First-principles data

| formula | space group | case | method | surface energy per unit area [J/m^2] |
|---|---|---|---|---|
| LaAgSb2 | P4/nmm | (102) surface | r2SCAN+rVV10 | 0.9 |
| (210)-oriented Li3TlTiSe4 surface | Pnma | - | r2SCAN+rVV10 | 0.4 |
| (021)-oriented Mg3Hf2Ta2N8 surface | C2/m | - | DFT-r2SCAN | 2.0 |
| (021)-oriented WPt2 surface | Cmcm | - | DFT-r2SCAN | 2.7 |
| (0001)-oriented La3Lu3MoSb2 surface | P-62m | - | DFT-PBEsol | 1.1 |
| Hf2ZrSi2 | P4/mbm | (100) surface | DFT-r2SCAN | 2.3 |
| HfZrO4 | P21 | (201) surface | DFT-r2SCAN | 1.5 |
| (11-20)-oriented Pb5Ir3O14 surface | R-3m | - | DFT-r2SCAN | 0.9 |
| (001)-oriented Sr3Nb2O7 surface | I4/mmm | - | r2SCAN+rVV10 | 1.0 |
| (001)-oriented Cs5Ba4Nb4O16 surface | P-1 | - | r2SCAN+rVV10 | 0.2 |
| (201)-oriented Pt2AuAl surface | P4/mbm | - | DFT-r2SCAN | 1.5 |
| (131)-oriented Mg5MnO6 surface | C2/m | - | r2SCAN+U | 1.0 |